We ran r2SCAN+U on K2MnPdF6 in Fm-3m and found that its crystallographic density D_x is 3.90 g/cm^3 and its formation energy with respect to competing phases is 51 meV/atom.
When Gd6CoCuIn in Immm is calculated with r²SCAN, the crystallographic density D_x is 8.08 g/cm^3, the formation energy with respect to competing phases is 11 meV/atom, the cohesive energy is 4.12 eV/atom and the electronic DOS g(E_F) is 0.66 per eV per atom.